{"formula": "TaVC₂ (tantalum vanadium carbide)", "sg": "R3̄m, #166", "case": "(112̄0) surface, 7.7 Å slab", "xc": "PET-MAD-S 1.6 (machine-learned potential)", "surface energy [J/m2]": 3.56}
{"formula": "HfTiN (hafnium titanium nitride)", "sg": "Cmmm, #65", "case": "(010) surface, 14.9 Å slab", "xc": "AM05", "remark": "doubtful: it includes the strain energy of another functional's geometry", "surface energy [J/m2]": 2.97}
{"formula": "MgZn₃S₃Se(112̄0)", "sg": "R3m, #160", "case": "7.9 Å slab", "xc": "DFT (PBE)", "surface energy [J/m2]": 0.37}
{"formula": "Mn-Fe-Co compound MnFe₂Co₂", "sg": "Imm2, #44", "case": "(010) surface, 6.9 Å slab", "xc": "r2SCAN meta-GGA", "remark": "doubtful: it includes the strain energy of another functional's geometry", "surface energy [J/m2]": 1.84}
{"formula": "Zr3Al", "sg": "Pm-3m", "case": "(111) surface, 10.0 Å film", "xc": "DFT (PBEsol)", "surface energy [J/m2]": 1.90}
{"formula": "CaC₂ (calcium carbide)", "sg": "I4/mmm, #139", "case": "(001) surface, 9.5 Å slab", "xc": "PET-OMat-S (machine-learned potential)", "surface energy [J/m2]": 0.65}
{"formula": "fcc Co(111)", "case": "6.0 Å slab", "xc": "DFT-LDA", "remark": "doubtful: it includes the strain energy of another functional's geometry", "surface energy [J/m2]": 3.02, "lab value": "Co (Fm-3m): mean surface energy 2.282 J/m² (high temperature, near melting point)"}
{"formula": "Fe-Co-Ni compound FeCo₂Ni₂", "sg": "C2/m, #12", "case": "(100) surface, 3.5 Å slab", "xc": "MEAM (force field)", "surface energy [J/m2]": 2.07}
{"formula": "TiTaC₂ (titanium tantalum carbide)", "sg": "R3̄m, #166", "case": "(112̄0) surface, 7.7 Å slab", "xc": "DFT (PBE)", "remark": "doubtful: it includes the strain energy of another functional's geometry", "surface energy [J/m2]": 3.56}
{"formula": "Y₂AlSi₂ (yttrium aluminum silicide)", "sg": "Immm, #71", "case": "(100) surface, 8.1 Å slab", "xc": "DFT (PBEsol)", "surface energy [J/m2]": 1.58}
{"formula": "HfTaC₂ (hafnium tantalum carbide)", "sg": "R3̄m, #166", "case": "(112̄0) surface, 7.9 Å slab", "xc": "DFT (PBE)", "remark": "doubtful: it includes the strain energy of another functional's geometry", "surface energy [J/m2]": 3.59}
{"formula": "CuPt-ordered InAlP₂(112̄0)", "sg": "R3m, #160", "case": "4.1 Å slab", "xc": "optB88-vdW", "remark": "doubtful: it includes the strain energy of another functional's geometry", "surface energy [J/m2]": 0.72}